First-principles data

Calculations on a nanosheet of tolbachite (cupric chloride) (1 layer) with PBE+D3(BJ) yield a valence band maximum below the vacuum level of 6.60 eV.

Calculations on a nanosheet of Ga₂BiSbTe₆ with GGA-PBE (remark: doubtful) yield a valence band maximum below the vacuum level of 5.12 eV.

Calculations on a (100)-oriented beta-gallia surface (6.0 Å film) with PBE+D3 yield a valence band maximum below the vacuum level of 7.01 eV.

Calculations on the (11-20) surface of Ge3Si in P3m1 (12.0 Å film, hydrogen-capped) with GGA-PBE yield a valence band maximum below the vacuum level of 4.45 eV.

With DFT-LDA, we obtain for a nanosheet of rhombohedral WSeTe in R3m (4 layers) (remark: doubtful: the smearing may have much effect on the result) a valence band maximum below the vacuum level of 3.36 eV.

With GGA-PBEsol, we obtain for a nanosheet of In₃Al₂GaSe₆ (remark: doubtful) a valence band maximum below the vacuum level of 6.07 eV.

Calculations on a nanosheet of Pb₃Br₄Cl₂ with HSE06 hybrid DFT yield a valence band maximum below the vacuum level of 7.76 eV.

With r2SCAN+rVV10, we obtain for a (110) surface slab of InSb (indium(III) antimonide) (about 9 Å thick) a valence band maximum below the vacuum level of 4.77 eV.

Calculations on a (110)-oriented ZB indium(III) phosphide surface (12.6 Å film) with optB86b-vdW yield a valence band maximum below the vacuum level of 5.31 eV. As measured, it has an ionisation energy of 5.69 eV ((110) face, photothreshold).

Calculations on a sheet of Ge5SiAsP5 in Cm (2 layers) with r2SCAN+D3(BJ) (remark: doubtful) yield a valence band maximum below the vacuum level of 5.52 eV.

With r2SCAN meta-GGA, we obtain for a (112̄0)-oriented rhombohedral ordered Mg₀.₇₅Zn₀.₂₅O surface in R3̄m (4.5 Å film) a valence band maximum below the vacuum level of 4.42 eV.

Calculations on a (112̄0)-oriented trigonal InScO₃ surface in P3m1 (8.4 Å film) with r2SCAN meta-GGA yield a valence band maximum below the vacuum level of 6.09 eV.